ZrPdHg2 (P4/mmm) was studied in PET-OMat-S (machine-learned potential), where its elastic constant C44 equals 38.37 GPa and its Poisson's ratio (Hill average) equals 0.418.
Sc2AsSb (R-3m) was studied in SevenNet-l3i5 (machine-learned potential), where its elastic constant C44 equals 41.06 GPa, its Poisson's ratio (Hill average) equals 0.315, its longitudinal speed of sound in a polycrystal equals 4.670 km/s, its transverse speed of sound in a polycrystal equals 2.425 km/s and its elastic Debye temperature equals 284.3 K.